{"formula": "Mn3OF8", "sg": "Cc, #9", "xc": "r2SCAN+U", "gap slope with pressure [meV/GPa]": 8.5, "theoretical gap slope with log volume [eV]": -0.29, "theoretical least direct gap slope with log volume [eV]": -1.11, "log moment slope with log volume": 0.07, "hydrostatic bulk modulus [GPa]": 34.2}
{"formula": "EuCuSb", "sg": "P63/mmc, #194", "xc": "DFT (r2SCAN)", "interband ε2 (3 eV)": 8.9, "interband ε2 (5 eV)": 7.4}
{"formula": "VPtGe", "sg": "P21/m", "xc": "DFT (r2SCAN)", "states at Fermi level with spin-orbit coupling [per eV per atom]": 0.39}
{"formula": "Pd2AuSe3", "sg": "P-3m1", "xc": "DFT (r2SCAN)", "volume [Å³/atom]": 20.0}